KH₂F₄ in #2 by r2SCAN+rVV10 → convex hull distance ΔE_hull 50 meV per atom, cohesive energy of the solid 3.18 eV/atom, density ρ 2.27 g/cm3